First-principles data

Calculations on Te_Se–V_Se complex with both defects in the same Se plane of free-standing monolayer 2H-WSe2 with rev-vdW-DF2 yield a thermodynamically stable charge state with the Fermi level at mid-gap of 0.00 e.